Crystal; Space group; Case; Theory; Result
orthorhombic TaW3; Immm; -; HISS; lowest zone-centre optic mode frequency (negative when imaginary) 158.0 cm^-1
monoclinic PbSn5Se6; C2/m; -; r²SCAN; lowest zone-centre optic mode frequency (negative when imaginary) -49.88 cm^-1
chalcopyrite CuGaTe2; I-42d; -0.75% uniaxial strain along [001]; HSE; lowest zone-centre optic mode frequency (negative when imaginary) 57.27 cm^-1
rhombohedral ScAuO2; R-3m; -; GGA-PBEsol; "lowest zone-centre optic mode frequency (negative when imaginary) 110.2 cm^-1; one-third of the trace of the high-frequency dielectric tensor 7.627; zero-frequency electronic refractive index (directional average) 2.762"